r²SCAN+rVV10 predicts that Al2Se2S (space group I41md) (300 K) has a cubic forces at classical thermal displacements percent of harmonic of 17, a four phonon percent of heat carrying phonons scattering of 25 and a tunnelling percent of conductivity of 4.

r2SCAN gives Gd6IrO12 (space group R-3) (300 K) a cubic forces at classical thermal displacements percent of harmonic of 14, a four phonon percent of heat carrying phonons scattering of 6 and a tunnelling percent of conductivity of 8.

r2SCAN gives BaLaAgO3 (space group P21/m) (300 K) a cubic forces at classical thermal displacements percent of harmonic of 20, a four phonon percent of heat carrying phonons scattering of 12 and a tunnelling percent of conductivity of 10.

r²SCAN+U gives InCrO3 (space group R-3) (at 300 K) a cubic forces at classical thermal displacements percent of harmonic of 14, a four phonon percent of heat carrying phonons scattering of 4 and a tunnelling percent of conductivity of 1.

r2SCAN gives Tl6TeO12 (space group R-3) (300 K) a cubic forces at classical thermal displacements percent of harmonic of 16, a four phonon percent of heat carrying phonons scattering of 13 and a tunnelling percent of conductivity of 15.

r2SCAN gives Hf2N2Se (space group P-3m1) (300 K) a cubic forces at classical thermal displacements percent of harmonic of 13, a four phonon percent of heat carrying phonons scattering of 11 and a tunnelling percent of conductivity of 0.00.

r2SCAN gives A15 V3Ir (300 K) a cubic forces at classical thermal displacements percent of harmonic of 9, a four phonon percent of heat carrying phonons scattering of 4 and a tunnelling percent of conductivity of 1.

r2SCAN predicts that Cu2CdGeS4 (space group I-42m) (300 K) has a cubic forces at classical thermal displacements percent of harmonic of 21, a four phonon percent of heat carrying phonons scattering of 18 and a tunnelling percent of conductivity of 3.

r2SCAN gives ordered Ge0.5Si0.5 (space group P-6m2) (300 K) a cubic forces at classical thermal displacements percent of harmonic of 14, a four phonon percent of heat carrying phonons scattering of 8 and a tunnelling percent of conductivity of 0.00.

r²SCAN+rVV10 gives AgFe2GaTe4 (space group I-42m) (300 K) a cubic forces at classical thermal displacements percent of harmonic of 23, a four phonon percent of heat carrying phonons scattering of 26 and a tunnelling percent of conductivity of 2.

r²SCAN+U predicts that CoAl3O6 (space group R3) (300 K) has a cubic forces at classical thermal displacements percent of harmonic of 11, a four phonon percent of heat carrying phonons scattering of 2 and a tunnelling percent of conductivity of 1.

r²SCAN+U predicts that MnGaMoO6 (space group P42nm) (600 K) has a cubic forces at classical thermal displacements percent of harmonic of 19, a four phonon percent of heat carrying phonons scattering of 7 and a tunnelling percent of conductivity of 11.

r²SCAN+rVV10 gives NaPrTe2 (space group Fd-3m) (300 K) a cubic forces at classical thermal displacements percent of harmonic of 23 and a four phonon percent of heat carrying phonons scattering of 10.

r2SCAN predicts that ScRhTe (space group F-43m) (600 K) has a cubic forces at classical thermal displacements percent of harmonic of 23, a four phonon percent of heat carrying phonons scattering of 9 and a tunnelling percent of conductivity of 1.

r2SCAN gives Ba2Nb5O9 (space group P4/mmm) (at 300 K) a cubic forces at classical thermal displacements percent of harmonic of 14, a four phonon percent of heat carrying phonons scattering of 6 and a tunnelling percent of conductivity of 3.

r²SCAN+rVV10 gives Ba6IrP2Br3 (space group C2/m) (600 K) a cubic forces at classical thermal displacements percent of harmonic of 28, a four phonon percent of heat carrying phonons scattering of 20 and a tunnelling percent of conductivity of 22.

r²SCAN+U predicts that LaFeTeO6 (space group P-31c) (600 K) has a cubic forces at classical thermal displacements percent of harmonic of 20, a four phonon percent of heat carrying phonons scattering of 9 and a tunnelling percent of conductivity of 16.

r²SCAN+rVV10 gives ScP2S6 (space group R3) (300 K) a cubic forces at classical thermal displacements percent of harmonic of 20, a four phonon percent of heat carrying phonons scattering of 6 and a tunnelling percent of conductivity of 3.

r²SCAN+U predicts that SrNi2F8 (space group C2) (600 K) has a cubic forces at classical thermal displacements percent of harmonic of 25, a four phonon percent of heat carrying phonons scattering of 19 and a tunnelling percent of conductivity of 36.

r²SCAN+rVV10 gives Ba3Al2S6 (space group C2/c) (at 300 K) a cubic forces at classical thermal displacements percent of harmonic of 19, a four phonon percent of heat carrying phonons scattering of 8 and a tunnelling percent of conductivity of 15.

r²SCAN+U+rVV10 predicts that TiOBr (space group Pmmn) (600 K) has a cubic forces at classical thermal displacements percent of harmonic of 25, a four phonon percent of heat carrying phonons scattering of 24 and a tunnelling percent of conductivity of 6.

r²SCAN+rVV10 gives BaGaAlS4 (space group P4/nbm) (600 K) a cubic forces at classical thermal displacements percent of harmonic of 24, a four phonon percent of heat carrying phonons scattering of 12 and a tunnelling percent of conductivity of 7.

r²SCAN+U predicts that BaCo4Sb2O12 (space group I4/m) (300 K) has a cubic forces at classical thermal displacements percent of harmonic of 12, a four phonon percent of heat carrying phonons scattering of 6 and a tunnelling percent of conductivity of 3.

r2SCAN predicts that double perovskite Sr2ScTaO6 (space group P21/c) (600 K) has a cubic forces at classical thermal displacements percent of harmonic of 20, a four phonon percent of heat carrying phonons scattering of 19 and a tunnelling percent of conductivity of 38.

r2SCAN predicts that RuOF3 (space group P212121) (600 K) has a cubic forces at classical thermal displacements percent of harmonic of 22, a four phonon percent of heat carrying phonons scattering of 20 and a tunnelling percent of conductivity of 16.

r2SCAN predicts that CaZn(CO3)2 (space group R-3) (600 K) has a cubic forces at classical thermal displacements percent of harmonic of 19, a four phonon percent of heat carrying phonons scattering of 22 and a tunnelling percent of conductivity of 27.

r²SCAN+rVV10 gives NbOBr3 (space group P-421m) (at 600 K) a cubic forces at classical thermal displacements percent of harmonic of 25, a four phonon percent of heat carrying phonons scattering of 35 and a tunnelling percent of conductivity of 12.

r2SCAN gives Ho2SiO4Se (space group Pbcm) (600 K) a cubic forces at classical thermal displacements percent of harmonic of 20, a four phonon percent of heat carrying phonons scattering of 8 and a tunnelling percent of conductivity of 24.

r2SCAN predicts that ErBi2O4Cl (space group P4/mmm) (300 K) has a cubic forces at classical thermal displacements percent of harmonic of 15, a four phonon percent of heat carrying phonons scattering of 8 and a tunnelling percent of conductivity of 3.

r2SCAN gives Nd2HfS5 (space group Pnma) (300 K) a cubic forces at classical thermal displacements percent of harmonic of 15, a four phonon percent of heat carrying phonons scattering of 3 and a tunnelling percent of conductivity of 9.

r2SCAN gives NbP2S8 (space group P-4n2) (600 K) a cubic forces at classical thermal displacements percent of harmonic of 22, a four phonon percent of heat carrying phonons scattering of 24 and a tunnelling percent of conductivity of 31.

r2SCAN gives Ru2HfSi (space group Fm-3m) (300 K) a cubic forces at classical thermal displacements percent of harmonic of 10, a four phonon percent of heat carrying phonons scattering of 4 and a tunnelling percent of conductivity of 1.